- α-cristobalite SiO2(101) at a hydroxyl coverage of 4.9 nm⁻² (one OH per silanol Si), reaction Zn-O-H* + SiCl4 → Zn-O-SiCl3* + HCl (next cycle's ligand exchange; following O-H* + ZnMe2 → O-ZnMe* + CH4 and then O-ZnMe* + H2O → O-Zn(OH)* + CH4; the grafted Zn is bonded to one O and one OH of the surface), cell area 1.63 nm²: rev-vdW-DF2//r²SCAN+rVV10 (remark: not checked against measurements) adsorption energy prior to reaction (negative values indicate binding) -0.42 eV, ΔE from infinitely separated reactants to infinitely separated products for the best of the sites tested -0.55 eV
- H-covered Si(111) with one adatom bound to each topmost Si, etch step (*Si)3Si(CH3) + H2O(g) → (*Si)2Si(CH3)(OH) + *SiH (H2O breaking the Si-Si back bond), cell area 1.15 nm²: HSE06-D3(BJ)//r²SCAN+rVV10 with a ωB97M-V cluster correction (remark: not checked against measurements) pre-reaction adsorption energy (negative = favorable) -0.11 eV, product energy relative to the separated reactants 0.19 eV